First-principles data

| compound | case | method | remark | result |
|---|---|---|---|---|
| O vacancy with added 2 H near the interface of SiO2 on Si(001) (model 2) | 0.8 Å on the silicon side of interface no. 1 | HSE06 | one site in one model; one charge is only metastable; this method missed its lab check | +2/0 CTL with respect to the VBM of Si -0.55 eV; +1/0 CTL with respect to the VBM of Si -1.38 eV; 0/-1 CTL with respect to the VBM of Si 3.04 eV; 0/-2 CTL with respect to the VBM of Si 2.08 eV |
| O vacancy near the interface of HfO2/SiO2 on the Si(001) substrate | 1.7 Å into a-SiO2 from interface 3, where SiO2 meets HfO2 (second interface), site with 2 bonds to Si | HSE06 | one site in one model; a metastable level; not converged with the cell's size; this method missed its lab check | +2/+1 CTL with respect to the VBM of Si 1.01 eV; thermodynamic transition level (+2/+1), energy below the conduction band minimum of Si 0.11 eV; thermodynamic transition level ε(+2/+1) relative to the valence band maximum of amorphous HfO2 4.23 eV; EC − Et (+2/+1, a-HfO2) 1.32 eV; thermodynamic transition level ε(+2/+1) relative to the valence band maximum of amorphous SiO2 4.85 eV; EC − Et (+2/+1, a-SiO2) 2.63 eV |
| H interstitial near the interfaces of Hf0.5Zr0.5O2 on SiO2 on Si(001) | 3.1 Å into the amorphous Hf0.5Zr0.5O2 from interface 2, the first interface of SiO2 with Hf0.5Zr0.5O2, bonded to 1 O at charge +1, bonded to 2 Hf + 1 Zr at charge -1 | HSE06 | one site in one model; one charge is only metastable; the glass itself may hold the carrier; the H stays a proton, with its electrons on the stack's own atoms; this method missed its lab check | +1/0 CTL with respect to the VBM of Si 1.56 eV; thermodynamic transition level (+1/0), energy below the conduction band minimum of Si -0.43 eV; thermodynamic transition level ε(+1/0) relative to the valence band maximum of amorphous SiO2 5.03 eV; EC − Et (+1/0, a-SiO2) 2.44 eV; thermodynamic transition level ε(+1/0) relative to the valence band maximum of amorphous Hf0.5Zr0.5O2 4.71 eV; EC − Et (+1/0, a-Hf0.5Zr0.5O2) 0.60 eV |
| near-interface O interstitial in Si2N2O/Si(001) | on the a-Si2N2O side, 2.6 Å from interface 2, bonds to Si: 3 at charge 0, 3 at charge -2 | HISS | one site in one model; one charge is only metastable; the same calculation in HSE06 missed its lab check | 0/-2 CTL with respect to the VBM of Si 2.13 eV |
| Si4O5N2 on Si(001) | Si dangling bond (backed by three Si, a centre of the Pb family) with added O near the interface, 0.9 Å on the silicon side of interface no. 1 | HSE06 | one site in one model; a lower structure may be missing; the passivant also bonds to other atoms; its rebonding leaves an atom further out short of a bond; this method missed its lab check | +1/0 CTL with respect to the VBM of Si 0.20 eV; 0/-1 CTL with respect to the VBM of Si 1.02 eV |